the Ta-V-Mn compound Ta3VMn4 (P4/mmm, #123) was studied in DFT (r2SCAN), where its sizes of spin moments (with spin-orbit coupling, V) equals 1.89 μB and its net spin moment (with spin-orbit coupling) equals 1.56 μB per formula unit.
Within r²SCAN+U, the strontium titanium tantalum oxide Sr4Ti3TaO12 (Im-3m, #229) is found to have a sizes of spin moments (with spin-orbit coupling, Ti) of 0.21 μB and a net spin moment (with spin-orbit coupling) of 0.95 μB per formula unit.
CsIn2NpBr6 (R3) was studied in r²SCAN+rVV10, where its sizes of spin moments (with spin-orbit coupling, Np) equals 3.62 μB and its net spin moment (with spin-orbit coupling) equals 3.88 μB per formula unit.
RuPt5 (C2/m) was studied in DFT (r2SCAN), where its sizes of spin moments (with spin-orbit coupling, Ru) equals 0.99 μB.
Within r²SCAN+U, the radium platinum plutonium oxide Ra2PtPuO6 (Fm-3m, #225) is found to have a sizes of spin moments (with spin-orbit coupling, Pu) of 3.32 μB and a net spin moment (with spin-orbit coupling) of 3.84 μB per formula unit.
Within DFT (r2SCAN), Li6UTi2N6 (P-31m) is found to have a sizes of spin moments (with spin-orbit coupling, U) of 0.76 μB and a sizes of spin moments (with spin-orbit coupling, Ti) of 0.35 μB.
Within DFT (r2SCAN), Ba2MgOsO6 (Fm-3m) is found to have a sizes of spin moments (with spin-orbit coupling, Os) of 0.85 μB and a net spin moment (with spin-orbit coupling) of 1.92 μB per formula unit.
Within DFT (r2SCAN), the Fe-Pt compound Fe2Pt5 (C2/c, #15) is found to have a sizes of spin moments (with spin-orbit coupling, Fe) of 3.42 μB and a net spin moment (with spin-orbit coupling) of 8.33 μB per formula unit.